Calculated properties

Crystal; Symmetry; Method; Result
Hf2CN; R-3m; DFT (r2SCAN); formation energy -1.56 eV/atom
Sn4ZnRu; I4/mcm; r²SCAN, for the best-conducting or the mean polarisation; energy of the lowest plasmon for the best-conducting or the mean polarisation 14.12 eV